Zr2Al (space group I4/mcm)
functional: PBEsol
intrinsic resistivity at 300 K: 49.0 uOhm cm
lab value: Zr2Al (phase not stated): resistivity = 80 μΩ cm (293 K)

WV3C4 (space group Pmm2)
functional: r²SCAN
remark: doubtful
intrinsic resistivity at 300 K: 95.2 uOhm cm

LaZnGe (space group Imma)
functional: r²SCAN
intrinsic resistivity at 300 K: 63.2 uOhm cm

HfTa2NbC4 (space group Pmmm), keeping the VTa2NbC4 lattice
functional: PBEsol
intrinsic resistivity at 300 K: 15.4 uOhm cm